DFT results

Crystal	Space group	System	Functional	Result
TiCl₄ (titanium chloride)	P2/c	(001) biaxial strain, ε∥ = -2.4%, ε⊥ = 0	PBE+D3(BJ)	mean distance to the closest neighbouring atom 2.253 Å; minimum first-shell coordination distance d_min of Cl 2.185 Å; longest center-to-vertex distance in the Cl coordination polyhedron 2.558 Å
ZrTiO₄ (zirconium titanium oxide)	Cmmm	under uniaxial strain of +1.5% in the [001] direction, other dimensions fixed	PBE	mean distance to the closest neighbouring atom 2.017 Å; minimum first-shell coordination distance d_min of Ti 1.982 Å; longest center-to-vertex distance in the Ti coordination polyhedron 2.027 Å